compound, system, theory, remark, "permeation barrier (highest point on the lowest-barrier path through the glass, relative to the free gas) [eV]", energy barrier for diffusion along the easiest path through the glass (highest point minus lowest-energy site) [eV]
densified a-SiO2, "one Xe atom, at one cell's bottleneck, in a ring of 7 Si and 7 O atoms, centred 1.89 Å from the nearest atom of the undisturbed glass, closest contact Xe to O 2.73 Å", rev-vdW-DF2 on r²SCAN+rVV10 geometries, not checked against measurements; the glass is a bond-switching model, 4.39, 3.51